First-principles data

| Formula | Space group | Case | Theory | ²⁷Al quadrupolar coupling constant [MHz] | Local spin population from Voronoi analysis [electrons] |
|---|---|---|---|---|---|
| wurtzite AlN | P63mc | Cr on Al's site, charge -2, spin 5/2, about C3v symmetry, nucleus: Al with 4 N at 1.88 to 1.89 Å, 5.1 Å from the atom with the most spin | r2SCAN on HSE06 geometries | -0.49 | 0.004 |